DFT results

Cu2ZnSnS4 [I-4], temperature: 300, mass of: Cu, mass: 54.7; Boltzmann equation in PET-MAD, on a structure that the potential relaxed and DFT didn't, with Cu's mass set to 54.7; share of the lattice thermal conductivity that is tunnelling between modes at 300 K by the Boltzmann equation in a learned potential, with one element's mass changed: 2.00 %; share of the heat-carrying phonons' scattering that is by four-phonon collisions at 300 K by the Boltzmann equation in a learned potential, with one element's mass changed: 20.0 %; free path beyond which half of the heat is carried at 300 K by the Boltzmann equation in a learned potential, with one element's mass changed: 175.4 nm; lattice thermal conductivity along a at 300 K by the Boltzmann equation in a learned potential, with one element's mass changed: 7.65 W/(m K); lattice thermal conductivity along b at 300 K by the Boltzmann equation in a learned potential, with one element's mass changed: 7.65 W/(m K); lattice thermal conductivity along c at 300 K by the Boltzmann equation in a learned potential, with one element's mass changed: 7.91 W/(m K)
Zn2PN3 [Cmc2_1, No. 36], temperature: 300, mass of: Zn, mass: 24.3; Boltzmann equation in PET-MAD, on a structure that the potential relaxed and DFT didn't, with Zn's mass set to 24.3; share of the lattice thermal conductivity that is tunnelling between modes at 300 K by the Boltzmann equation in a learned potential, with one element's mass changed: 0.78 %; share of the heat-carrying phonons' scattering that is by four-phonon collisions at 300 K by the Boltzmann equation in a learned potential, with one element's mass changed: 3.1 %; free path beyond which half of the heat is carried at 300 K by the Boltzmann equation in a learned potential, with one element's mass changed: 177.2 nm; lattice thermal conductivity along a at 300 K by the Boltzmann equation in a learned potential, with one element's mass changed: 39.04 W/(m K); lattice thermal conductivity along b at 300 K by the Boltzmann equation in a learned potential, with one element's mass changed: 41.88 W/(m K); lattice thermal conductivity along c at 300 K by the Boltzmann equation in a learned potential, with one element's mass changed: 47.19 W/(m K)